Sc2HfInC (P4/mmm) (+0.5% uniaxial strain along [110]) was studied in TASK, where its density of electronic states g(E) within roughly 0.2 eV on either side of the Fermi level equals 0.359 states/eV per atom.
Within r2SCAN+rVV10, Nb2RuAg (P4/mmm) is found to have a density of electronic states g(E) within roughly 0.2 eV on either side of the Fermi level of 0.772 states/eV per atom and an average electron speed at the Fermi level of 5.034 10⁵ m/s.
Within HSE06, Sc2VC2 (C2/c) is found to have a density of electronic states g(E) within roughly 0.2 eV on either side of the Fermi level of 0.316 states/eV per atom.
Ti6SiAs (Pm-3) was studied in PBEsol, where its density of electronic states g(E) within roughly 0.2 eV on either side of the Fermi level equals 1.459 states/eV per atom, its isotropic shear modulus μ (Hill approximation) equals 59.80 GPa, its Hill-averaged Young's modulus equals 156.9 GPa, its elastic tensor component C11 equals 247.5 GPa, its elastic tensor component C12 equals 84.73 GPa and its elastic tensor component C44 equals 48.56 GPa.